| crystal | space group | system | method | remark | result |
|---|---|---|---|---|---|
| 6R-TaS2 | - | substitutional Rh impurity at the Ta site (site 1 of 2), substituted fraction x = 1/8 | rVV10 | - | lattice constant a 3.388 Å; lattice constant c 35.81 Å; mean distance from the doped site to its 6 nearest neighbours 2.454 Å; change in volume per atom -0.287 % |
| γ-MnP4 | - | substitutional Ru impurity at the Mn site (site 2 of 2), substituted fraction x = 1/8 | r2SCAN+rVV10 | - | net spin moment of the cell 1 μB; largest spin moment on one atom 0.856 μB |
| Ni4Cu3Zn | I4/mmm | Ga substituting for Zn, 1 in 4 | MACE-MPA-0 (machine-learned potential) | - | substitution energy -0.73 eV |
| CrMoPt2Ni12 | Cmmm | - | DFT-PBEsol | - | formation energy -0.04 eV/atom |
| Mg2CoBr6 | P-31m | - | rev-vdW-DF2 | doubtful: the gap is so narrow that the bands may be inverted | hole mass (harmonic mean over directions) 3.247 m_e |
| Sc2SbAsO8 | P-1 | - | LAK | - | volume 11.3 Å³/atom |
| YLuNi8Cd2 | P-4m2 | - | DFT-r2SCAN | - | density 9.512 g/cm³; mean distance to the nearest neighbour 2.568 Å; mean distance from Y to its 16 nearest neighbours 2.922 Å; mean distance from Lu to its 16 nearest neighbours 2.901 Å |
| Fe3Al2Si3 | P-1 | substitutional Sn impurity at the Al site (15-fold site), substituted fraction x = 1/8 | DFT-PBEsol | - | net spin moment of the cell 1 μB; largest spin moment on one atom 0.186 μB |
| InGa2B2N5 | P1 | - | PBE0 | - | calculated band gap 3.96 eV |
| Sr3Pt4Al4 | I-42m | neutral Al on the Pt site, calculated in a cell of 33 atoms | DFT-r2SCAN | - | density of states within about 0.4 eV of the Fermi level 0.407 states/eV per atom |
| BaPb3 | - | slab model of the (0001) surface, about 14 Å thick, with antimony in place of the outermost lead | DFT (LDA) | - | work function 3.65 eV |
| LaPtAs | P6_3/mmc | substitutional Al impurity at the Pt site, substituted fraction x = 1/8 | DFT-r2SCAN | - | substitution energy 2.06 eV |
| SrScAs | P4/nmm | neutral vacant As site, calculated in a cell of 48 atoms | DFT-r2SCAN | - | density of states within about 0.4 eV of the Fermi level 0.816 states/eV per atom |
| Mo3SnS7Te | P3m1 | Sb substituting for Mo (site 1 of 3), 8.33% Sb | DFT-HSE06 | - | density of states within about 0.4 eV of the Fermi level 0.091 states/eV per atom |
| Sr2AuCu | P21/m | Na substituting for Sr (next to 3 Au and 4 Cu), 1 in 16 | BEEF-vdW | doubtful: it includes the strain energy of another functional's geometry | substitution energy 0.71 eV |
| LiBa2CuP2 | P-6m2 | - | DFT-PBEsol | doubtful: the gap is so narrow that the bands may be inverted | hole mass (harmonic mean over directions) 0.197 m_e |